A neutral Si vacancy (next to 1 C) in Ge3Si2C (Cm) (36-atom cell) was studied in GFN1-xTB (tight binding), where its density of states within about 0.4 eV of the Fermi level equals 0.216 states/eV per atom. Within LDA, tungsten tin molybdenum sulfide (W4Sn3MoS16) (P-6m2, no. 187) is found to have a density of states within about 0.4 eV of the Fermi level of 0.189 states/eV per atom.